Q: What does SevenNet-0 (machine-learned potential) give for KNa2TlBrCl3 (space group Pm) (-3% biaxial strain in the (001) plane) (remark: without LO-TO splitting)?
A: The highest-frequency Γ mode without LO–TO splitting is 164 cm^-1.